Simulation summary

crystal, case, functional, remark, result
MgSiO3 (amorphous), "one He atom, at one cell's bottleneck, in a ring of 3 Mg, 3 Si and 6 O atoms, centred 1.73 Å from the nearest atom of the undisturbed glass, closest contact He to Mg 1.93 Å", rev-vdW-DF2 on r²SCAN+rVV10 geometries, not checked against measurements; a learned potential made the glass, "bottleneck energy of the easiest permeation path through the glass, relative to the permeant in vacuum 1.23 eV; overall diffusion barrier along the optimal minimum-energy path (MEP) through the glass, referenced to the lowest-energy site 1.18 eV"
HfAl2O5 (amorphous), "one Kr atom, at one cell's bottleneck, in a ring of 4 Al, 2 Hf and 6 O atoms, centred 1.54 Å from the nearest atom of the undisturbed glass, closest contact Kr to O 2.54 Å", PBE0-D3(BJ) on r²SCAN+rVV10 geometries, not checked against measurements; a learned potential made the glass; bonds of the glass change; a lower path may be missing, "bottleneck energy of the easiest permeation path through the glass, relative to the permeant in vacuum 5.53 eV; overall diffusion barrier along the optimal minimum-energy path (MEP) through the glass, referenced to the lowest-energy site 4.08 eV"
non-crystalline SiOₓ of composition x = 1.75 (Si40O70 cell), "one HF molecule, at one cell's bottleneck, in a ring of 10 Si and 9 O atoms, centred 1.97 Å from the nearest atom of the undisturbed glass, closest contact H to O 1.49 Å", r²SCAN+rVV10, not checked against measurements; the glass is a bond-switching model, "bottleneck energy of the easiest permeation path through the glass, relative to the permeant in vacuum 0.07 eV; overall diffusion barrier along the optimal minimum-energy path (MEP) through the glass, referenced to the lowest-energy site 0.56 eV; change in the permeation barrier due to zero-point motion 0.08 eV"
GeS2 (amorphous), one Ne atom, r²SCAN+rVV10, "not checked against measurements; a learned potential made the glass; in some cells the top is approximate, as no saddle converged, or the barrier is only a lower bound for its path", "median permeation barrier over 5 cells (highest point on the lowest-barrier path through the glass, relative to the free gas) 0.20 eV; permeation activation energy EP including zero-point energy (highest point of the easiest path across the glass, gas-phase reference, 5-cell median) 0.22 eV"
MgAl2O4 (amorphous), "one Kr atom, at one cell's bottleneck, in a ring of 4 Al, 2 Mg and 6 O atoms, centred 1.55 Å from the nearest atom of the undisturbed glass, closest contact Kr to Al 2.59 Å", rev-vdW-DF2 on r²SCAN+rVV10 geometries, not checked against measurements; a learned potential made the glass; bonds of the glass change; a lower path may be missing, "bottleneck energy of the easiest permeation path through the glass, relative to the permeant in vacuum 5.21 eV; overall diffusion barrier along the optimal minimum-energy path (MEP) through the glass, referenced to the lowest-energy site 4.16 eV"
Sc2O3 (amorphous), "one Ar atom, at the bottleneck in one periodic cell, closest contact 2.52 Å between Ar of the gas and Sc of the glass, opening centred 1.19 Å from the nearest atom of the undisturbed structure", PBE0-D3(BJ) on r²SCAN+rVV10 geometries, "not checked against measurements; a learned potential made the glass; bonds of the glass change; what the saddle joins is unconfirmed; a lower path may be missing; the top is approximate, as no saddle converged", "bottleneck energy of the easiest permeation path through the glass, relative to the permeant in vacuum 5.08 eV; overall diffusion barrier along the optimal minimum-energy path (MEP) through the glass, referenced to the lowest-energy site 3.54 eV"
amorphous Zr2Al2O7, "one N2 molecule, at one cell's bottleneck, centred 1.51 Å from the nearest atom of the undisturbed glass, closest contact N to O 2.17 Å", rev-vdW-DF2 on r²SCAN+rVV10 geometries, "not checked against measurements; a learned potential made the glass; bonds of the glass change; for the intact gas, which may also react with the glass; the gas is partly an ion, which semilocal DFT favours; a lower path may be missing", "bottleneck energy of the easiest permeation path through the glass, relative to the permeant in vacuum 5.75 eV; overall diffusion barrier along the optimal minimum-energy path (MEP) through the glass, referenced to the lowest-energy site 3.62 eV"
Hf2Si2O5N2 (amorphous), one H2O molecule, PBE0-D3(BJ) on r²SCAN+rVV10 geometries, "not checked against measurements; a learned potential made the glass; for the intact gas, which may also react with the glass; may be too low, as a cell with no path isn't counted; in some cells the gas reacts beyond the saddle, or a lower path may be missing", "median permeation barrier over 4 cells (highest point on the lowest-barrier path through the glass, relative to the free gas) 1.89 eV; median of ETS − E_min for diffusion over 4 cells (TS: highest point of the easiest path through the glass, min: lowest-energy site) 2.93 eV"